First-principles data

Compound  Case  Functional  Remark  Result
•Si≡Si3 defect near the HfO2/Si(001) interface  0.6 Å into the Si from interface 1, the upper (001) face of Si against HfO2, total charge 0, reaction: Si-H + H′2 → Si-H′ + HH′  r²SCAN+rVV10  one path at one site in one model; an end point may not be fully relaxed; the same calculation in HSE06 missed its lab check  energy of the initial state with respect to a lone neutral passivated site and a free H2 molecule 0.19 eV; FS energy vs. lone neutral passivated center and H2(g) 0.30 eV
•Ge≡Ge3 defect near the HfO2/Ge(001) interface  0.7 Å into the Ge from interface 2, the lower (001) face of Ge against HfO2, total charge 0, reaction: Ge-H + H′2 → Ge-H′ + HH′  RPBE  one path at one site in one model; an end point may not be fully relaxed; the path dips below its start; not checked against measurements  energy of the initial state with respect to a lone neutral passivated site and a free H2 molecule 0.34 eV
N dangling bond bonded to three Ga, close to the interface of SiO2 on polar Al0.25Ga0.75N faces  1.0 Å into the Al0.25Ga0.75N from interface 2, the N face, (000-1), of Al0.25Ga0.75N against SiO2, total charge 0, reaction: N-H + H′2 → N-H′ + HH′  RPBE  one path at one site in one model; not checked against measurements  energy of the initial state with respect to a lone neutral passivated site and a free H2 molecule 0.11 eV; transition-state energy ETS referenced to the isolated neutral passivated dangling bond and H2(g) 3.63 eV; FS energy vs. lone neutral passivated center and H2(g) 0.11 eV
an O dangling bond (backed by two Hf) near the interface of amorphous HfO2 on monolayer WSe2  1.2 Å into the amorphous HfO2 from interface 2, total charge 0, reaction: O-H + H′2 → O-H′ + HH′  RPBE  one path at one site in one model; an end point may not be fully relaxed; not checked against measurements  energy of the initial state with respect to a lone neutral passivated site and a free H2 molecule 0.70 eV; FS energy vs. lone neutral passivated center and H2(g) 0.70 eV
C DB backed by three Si atoms near the 4H-SiC(0001)/Al2O3 interface  0.9 Å into the 4H-SiC from interface 2, the C face, (000-1), of 4H-SiC against Al2O3, total charge 0, reaction: C-H + H′2 → C-H′ + HH′  HSE06 hybrid DFT  one path at one site in one model; this method missed its lab check  energy of the initial state with respect to a lone neutral passivated site and a free H2 molecule 0.54 eV; FS energy vs. lone neutral passivated center and H2(g) 0.53 eV